First-principles data

At the r²SCAN level, Rb2LaClF4 [P4/mmm, No. 123] shows a total magnetic moment per atom of 0.00 μB per atom.
At the r²SCAN level, VTcBr2Cl4 [C2, No. 5] shows a total magnetic moment per atom of 0.00 μB per atom.
According to r²SCAN, gold monochloride [Ibam, No. 72] has a total magnetic moment per atom of 0.00 μB per atom.
At the PBE level, MnCr2CN2 [P3m1, No. 156] shows a total magnetic moment per atom of 0.00 μB per atom.
At the r²SCAN level, LaTeF [Pnma] shows a total magnetic moment per atom of 0.00 μB per atom.
At the r²SCAN level, Pr10Si6O22(CN)N3 [P3, No. 143] (remark: 4f moments left out) shows a total magnetic moment per atom of 0.00 μB per atom.
According to r²SCAN, Ti7Ni2Sb8 [Cm, No. 8] has a total magnetic moment per atom of 0.00 μB per atom.
According to r2SCAN+rVV10, L-antimony(III) oxyfluoride has a total magnetic moment per atom of 0.00 μB per atom.